Simulation summary

ωB97M-V with measured sublimation enthalpies and rev-vdW-DF2's formation energy of the solid run on the reaction Co(Me-amd)2(g) + 2 SiH4(g) → CoSi2(s) + 2 CH3NC(CH3)NCH2(g) + 5 H2(g), Me-amd: N,N'-dimethylacetamidinate (remark: this method missed its lab check) finished: 298 K reaction enthalpy = -0.21 eV
HSE06 run on C-type Dy2O3, substitutional As impurity at the O site (remark: an unsure finite-size correction; the host's gap may be too narrow; not checked against measurements; 4f levels left out) finished: transition level (+5/+3) above Ev = 1.87 eV, transition level (+5/+3) below Ec = 3.61 eV
HSE06 run on O vacancy near the interface of nitrided SiO2 on Si(001), 5.0 Å into the amorphous SiO2 from interface 1, total charge 0, reaction: Si-Si + H2 → Si-H + H-Si (remark: one path at one site in one model; not checked against measurements) finished: relative energy of the initial state (zero: separated neutral site and H2 gas molecule) = 0.01 eV, transition-state energy relative to the isolated neutral site and gas-phase H2 = 2.42 eV, final-state energy on the reaction path, measured from the unreacted neutral site and isolated H2 = 0.16 eV
r2SCAN+rVV10 run on tetragonal (P42/nmc) ZrO2 co-doped with Gd on 12.5% and Ti on 6.25% of the cation sites, with compensating vacancies on 3.12% of the O sites, no applied stress, one SQS realization with cell contents Zr26Gd4Ti2O62 (remark: the tetragonal cell is distorted, and is tetragonal only on average) finished: ρ = 6.266 g/cc
LAK on r2SCAN geometries run on amorphous indium-zinc oxide (1:1 In:Zn), O atom (bonded to 3 In and 1 Zn; to 2 In and 2 Zn without the defect; 2.70 Å from the defect) at interstitial H (charge -1; as H on metal; nearest metals Zn at 1.6 Å, Zn at 1.8 Å, In at 2.6 Å, In at 2.8 Å and Zn at 3.2 Å) (remark: such values missed their lab check; a learned potential made the glass; usually not the lowest form at this charge; includes a lasting rearrangement of the glass) finished: C_Q (e²qQ/h) of ¹⁷O = 2.09 MHz
r2SCAN+rVV10 run on a free-standing (110) film of 8 cation layers cut from polar orthorhombic (Pca21) ZrO2, polar axis c, with 1 HF taken up on each face per 37 Å² cell (remark: not checked against measurements) finished: surface stress f along the 5.08 Å cell axis (f > 0 for tension) = -1.59 N/m, diagonal component of the surface stress tensor perpendicular to the 5.08 Å lattice vector (tension taken as positive) = 0.79 N/m, shear surface stress abs(f12) (axis 1 along the 5.08 Å lattice vector) = 0.01 N/m
LAK on r2SCAN geometries run on amorphous indium-gallium oxide (1:2 In:Ga), Ga atom (bonded to 4 O; 3.57 Å from the defect) at an O vacancy holding one H (charge -1; as H on metal; the missing O was bonded to 1 In and 3 Ga; nearest metals In at 2.0 Å, Ga at 2.1 Å, Ga at 2.2 Å, Ga at 2.4 Å and Ga at 3.2 Å) (remark: such values missed their lab check; a learned potential made the glass; metals trap two of the electrons, and in HSE06 such forms are almost never as stable as charge +1) finished: ⁷¹Ga quadrupolar coupling constant C_Q = 16.9 MHz
HISS run on monoclinic HfO2 (space group P21/c), interstitial Ru, μ_tot(q = +3) = 1 μB, μ_tot(q = +2) = 2 μB (remark: a lower electronic state was found; the spin is unsure; such values missed their lab check) finished: spectral width of the emission at T = 0 K (e⁻ capture, initial q = +3) = 0.70 eV
r2SCAN+rVV10 run on clean (110) facet of Mo, reaction Ru(tmm)(CO)3 → C7H5O3Ru* + H* (by C-H scission; Ru(tmm)(CO)3 = tricarbonyl(trimethylenemethane)ruthenium) at a full inhibitor layer of butanethiol (bound by BuSH → C4H9S* + ½ H2; 5.9 per nm²), less one molecule per cell,, simulation cell cross-section 1.54 nm² (remark: an unconfirmed saddle) finished: interatomic distance between the reacting carbon and hydrogen atoms at the transition state = 1.55 Å, interatomic distance between the reacting hydrogen and molybdenum atoms at the transition state = 1.81 Å, interatomic distance between the reacting carbon and molybdenum atoms at the transition state = 2.16 Å
r2SCAN+rVV10//rev-vdW-DF2 run on elementary step CH2CN* → CH2* + CN* on Si-terminated IrSi(011) (b < a < c setting) (remark: the same calculation in rev-vdW-DF2 missed its lab check; the barrier may be far too high, as the path may not begin at the reactant's lowest pose) finished: ETS − EIS, with the adsorbed reactant as initial state = 1.59 eV
HSE06 on r2SCAN+rVV10 geometries run on polar orthorhombic (Pca21) Hf0.5Zr0.5O2 with Ba on 3.12% of the cation sites and compensating vacancies on 1.56% of the O sites, (001) film at +2% biaxial strain, one quasi-random Zr16Hf15BaO63 cell (remark: not checked against measurements) finished: computed band gap (counting any defect levels) = 5.2 eV
r²SCAN run on polar orthorhombic (Pca21) HfO2 with Sc on 6.25% of the cation sites and compensating vacancies on 1.56% of the O sites, (001) film at -1% biaxial strain, one quasi-random Hf30Sc2O63 cell, single domain, axis 1 the long one and 3 along the polarization as counted from fluorite (remark: not checked against measurements) finished: elastic constant C11 = 418 GPa, elastic constant C22 = 412 GPa, elastic constant C33 = 423 GPa, elastic constant C23 = 142 GPa, elastic constant C13 = 126 GPa, elastic constant C12 = 172 GPa
ωB97M(2)//PBE0-D3(BJ) run on the gas-phase reaction SiEt4 + H2O → SiEt3(OH) + C2H6 (remark: not checked against measurements; the barrier from the reactants' complex may be much higher) finished: apparent enthalpy barrier of the single step at 298 K, relative to infinitely separated reactants = 209.7 kJ mol⁻¹
r2SCAN-D4/SMD//B3LYP-D4 run on silicon nitride wet-etch step in which water, aided by HF, cleaves the Si-N bond of the model cluster Si(NHSiH3)3-NH2 in aqueous solution, associative attack at 1 molar etchant, with 3 more water molecules included explicitly (remark: this method missed its lab check; ωB97M-V's Si-N barriers are far below those from measured etch rates) finished: Δ‡G at 25 °C (greatest increase from the reactants or any preceding local minimum, counting those off the path) = 82.1 kJ mol⁻¹, per-bond log10 TST rate (rate in s⁻¹) for 1 M etchant at T = 25 °C = -1.6
r²SCAN run on a-InGaZnO4 (cooling rate 270 K/ps), O atom (bonded to 1 In and 2 Ga; 3.05 Å from the defect) at an O vacancy holding one H (charge -1; as H on metal; the missing O was bonded to 1 In and 2 Ga; nearest metals Ga at 1.7 Å, Ga at 1.8 Å, In at 2.5 Å, Ga at 3.4 Å and Zn at 3.4 Å) (remark: not checked against measurements; a learned potential made the glass; metals trap two of the electrons, and in HSE06 such forms are almost never as stable as charge +1; includes a lasting rearrangement of the glass; without the cell's charged background, about 0.2 eV higher per unit of positive charge; with the core hole its sign may differ) finished: initial-state O 1s core-level binding energy shift relative to the O average in the defect-free film = -0.40 eV, defect-induced initial-state shift in the O 1s binding energy of the same atom = -0.16 eV
PBEsol run on the 180° domain wall on (31-40) in wurtzite GaN, an IDB* with a kink every 3½ cells, whose step moves those kinks, at +2% biaxial strain across the polar axis (remark: not checked against measurements) finished: DW energy = 313.4 mJ/m², activation energy per unit area for moving the entire domain wall one step = 126.4 mJ/m², ΔP between the adjacent domains = 253.0 μC cm⁻²